Simulation summary

[HSE06] zinc-blende gallium phosphide, Sr substitutional on Ga: distance from the Sr atom to its nearest neighbour, P (charge +1) = 2.78 Å, displacement of the Sr atom from the lattice site (charge +1) = 1.09 Å, distance from the Sr atom to its nearest neighbour, P (charge 0) = 2.71 Å, displacement of the Sr atom from the lattice site (charge 0) = 0.90 Å, distance from the Sr atom to its nearest neighbour, P (charge -1) = 2.72 Å, displacement of the Sr atom from the lattice site (charge -1) = 0.80 Å